Calculated properties

orthorhombic Li<sub>2</sub>PbGeO<sub>4</sub> [No. 31] | r2SCAN | electron effective mass 0.68 electron masses
rhombohedral Tl<sub>4</sub>Nd<sub>3</sub>BiS<sub>8</sub> [No. 166] | r2SCAN+rVV10 | electron effective mass 0.43 electron masses
C11H10Cl2N4OZn [Fdd2] | r2SCAN+rVV10 | electron effective mass 12.00 electron masses
trigonal lithium barium orthophosphate (LiBaPO<sub>4</sub>) [No. 159] | r2SCAN | electron effective mass 0.59 electron masses
cubic perovskite rubidium lead trichloride | r2SCAN+rVV10 | electron effective mass 0.33 electron masses
trigonal RbCrMo<sub>2</sub>O<sub>8</sub> [No. 164] | r2SCAN+U | electron effective mass 2.30 electron masses
monoclinic NaTl<sub>4</sub>Cl<sub>5</sub> [No. 12] | r2SCAN+rVV10 | electron effective mass 0.41 electron masses
SrEuI2F2 [P4mm] | r2SCAN+rVV10 | electron effective mass 0.61 electron masses
monoclinic Na<sub>3</sub>Cr<sub>2</sub>SbTe<sub>6</sub> [No. 12] | r2SCAN+rVV10 | electron effective mass 0.55 electron masses
trigonal RaCoOsO<sub>6</sub> [No. 149] | r2SCAN+U | electron effective mass 5.10 electron masses
monoclinic C<sub>18</sub>H<sub>16</sub>BrNO<sub>4</sub> [No. 4] | r2SCAN+rVV10 | electron effective mass 12.00 electron masses
trigonal NaAgPuBr<sub>6</sub> [No. 163] | r2SCAN+rVV10 | electron effective mass 9.50 electron masses